DFT results

Q: What does rev-vdW-DF2 give for monoclinic In<sub>2</sub>Se<sub>5</sub> in C2/m, #12?
A: The calculated density is 5.44 g/cc and the energy above the lowest-energy combination of other phases is 34 meV/atom.

Task: estimate the r²SCAN result for the (110) surface of RaYInO4 in Pca21 (remark: perhaps lowered by a distortion).
Answer: specific surface energy 0.86 J/m²

Q: What does HSE06 give for monoclinic Na<sub>4</sub>SnO<sub>3</sub> in Cc, #9?
A: The κ<sub>ph</sub> at room temperature along the most thermally conductive direction, from the BTE at the HSE06 level is 1.77 W/mK.

Task: estimate the r2SCAN+rVV10 result for KBi2 in Fd-3m.
Answer: modulus of rigidity 9 GPa and Young's modulus (Y) 25 GPa

Task: estimate the r2SCAN+U result for orthorhombic LiNiTiO<sub>4</sub> in Imma, #74 (temperature: 300).
Answer: 4-phonon to total scattering rate ratio τ<sub>4ph</sub>⁻¹/τ<sub>tot</sub>⁻¹ for heat-carrying modes (phonon BTE, r2SCAN+U, 300 K) 16.0 % and Λ<sub>50</sub> (r2SCAN+U phonon BTE, 300 K) 17.1 nm

Q: What does r2SCAN+rVV10 give for Y4AgZn3 in R-3m?
A: The modulus of rigidity is 35 GPa and the Young's modulus (Y) is 90 GPa.

Q: What does Boltzmann equation in r2SCAN+U give for monoclinic Ag<sub>2</sub>CuFeO<sub>4</sub> in P2/m, #10 (temperature: 300, grain: 1) (remark: without scattering by spins)?
A: The directionally averaged κ<sub>L</sub> at room temperature (BTE, r2SCAN+U) is 21.76 W/mK, the smallest principal value of the lattice thermal conductivity tensor at room temperature from the Boltzmann transport equation with r²SCAN+U is 17.11 W/mK, the ratio of maximum to minimum directional lattice thermal conductivity at room temperature from the Boltzmann transport equation with r2SCAN+U is 1.78 and the average lattice thermal conductivity at room temperature for a grain size of 1 nm (BTE, r2SCAN+U) is 1.37 W/mK.

Q: What does r²SCAN give for monoclinic GdZnIn<sub>2</sub> in C2/m, #12?
A: The bulk modulus B<sub>0</sub> is 62 GPa.

Task: estimate the r²SCAN result for Mg2InAsN4 in Pmn21.
Answer: enthalpy of formation -0.53 eV per atom

Q: What does r²SCAN give for Ti5AlSb2 in I4/mcm?
A: The calculated density is 5.95 g/cc, the energy above the lowest-energy combination of other phases is -33 meV/atom, the cohesive energy (E<sub>coh</sub>) is 4.58 eV per atom and the DOS(E<sub>F</sub>) is 0.69 per eV per atom.

Q: What does r²SCAN give for orthorhombic ScFeAl in Amm2, #38?
A: The bulk modulus B<sub>0</sub> is 103 GPa.

Q: What does r²SCAN give for trigonal RhTiSbO<sub>6</sub> in P312, #149?
A: The V/N is 10.6 Å³ per atom.

Task: estimate the r²SCAN result for rhombohedral Gd<sub>2</sub>H<sub>4</sub>S in R-3m, #166.
Answer: modulus of rigidity 62 GPa and Young's modulus (Y) 150 GPa

Q: What does r²SCAN give for orthorhombic Ca<sub>2</sub>InPN<sub>4</sub> in Pmn2<sub>1</sub>, #31?
A: The enthalpy of formation is -0.86 eV per atom.

Q: What does DD-r2SCANH with spin-orbit coupling give for monoclinic ZrO2 in P21/c?
A: The DD-r2SCANH minimum direct gap minus fundamental gap is 0.05 eV.

Q: What does HSE06 give for monoclinic Rb<sub>2</sub>AgLuF<sub>6</sub> in P2<sub>1</sub>/c, #14?
A: The V/N is 18.8 Å³ per atom.

Q: What does r2SCAN+rVV10 give for RbNbSe3 in Cmc21?
A: The calculated density is 4.87 g/cc, the energy above the lowest-energy combination of other phases is 5 meV/atom, the cohesive energy (E<sub>coh</sub>) is 4.27 eV per atom and the DOS(E<sub>F</sub>) is 0.08 per eV per atom.

Q: What does r²SCAN give for cubic Zr<sub>4</sub>Os<sub>2</sub>N in Fd-3m, #227?
A: The enthalpy of formation is -0.92 eV per atom.

Q: What does r2SCAN+U+rVV10 give for orthorhombic Ti<sub>3</sub>GeO<sub>8</sub> in C222, #21?
A: The calculated band gap is 2.94 eV.

Q: What does r²SCAN give for rhombohedral CaBi<sub>3</sub>O<sub>6</sub> in R-3, #148?
A: The V/N is 16.1 Å³ per atom.

Task: estimate the r2SCAN+U result for monoclinic Li<sub>3</sub>Al<sub>2</sub>CrO<sub>6</sub> in C2/m, #12.
Answer: Λ<sub>50</sub> (r2SCAN+U phonon BTE, 300 K) 29.6 nm and 4-phonon to total scattering rate ratio τ<sub>4ph</sub>⁻¹/τ<sub>tot</sub>⁻¹ for heat-carrying modes (phonon BTE, r2SCAN+U, 300 K) 10.8 %

Q: What does r2SCANh give for MgCdSe2 in P-4m2?
A: The enthalpy of formation is -1.16 eV per atom.

Q: What does r²SCAN give for monoclinic LiGe<sub>3</sub>SbTe<sub>5</sub> in Cm, #8?
A: The calculated density is 5.80 g/cc, the energy above the lowest-energy combination of other phases is 49 meV/atom and the cohesive energy (E<sub>coh</sub>) is 2.92 eV per atom.

Task: estimate the r2SCAN+U+rVV10 result for Cu3MgV4O14 in P1.
Answer: enthalpy of formation -1.98 eV per atom